Calculations on AgScSe₂ in R3m with r2SCAN+rVV10 yield a theoretical density of 5.51 g/cc, an energy above the convex hull of competing phases of 25 meV atom⁻¹ and an E_coh of 4.46 eV/atom. Measurements on AgScSe2 (orthorhombic, AgErSe2 type, P212121) find a density of 5.33 g/cm³ (X-ray density).
Calculations on TiCrAs in I4/mmm with r²SCAN yield a mean atomic volume of 15.0 Å³ per atom.
Calculations on K2GeO2F2 in I4/mmm with HSE yield a theoretical smallest direct gap of 3.60 eV.
With r²SCAN, we obtain for LiFe₆PdN₂ in Cmme a theoretical density of 7.12 g/cc, an energy above the convex hull of competing phases of 39 meV atom⁻¹, an E_coh of 4.49 eV/atom and a DOS(E_F) of 0.36 per eV per atom.
With r²SCAN, we obtain for Fe₃Pd in R-3m a theoretical density of 8.83 g/cc, an E_coh of 4.53 eV/atom and a DOS(E_F) of 0.48 per eV per atom.
Calculations on TlTi₂F₇ in Cmmm with r²SCAN yield a theoretical density of 5.26 g/cc, an energy above the convex hull of competing phases of 17 meV atom⁻¹ and an E_coh of 5.06 eV/atom.
With r2SCAN+rVV10, we obtain for HgAu₂Se₂ in P2₁/m a magnetic moment of 0.00 μB/atom.
Calculations on SrIrPt in Imma with r²SCAN yield a magnetic moment of 0.05 μB/atom.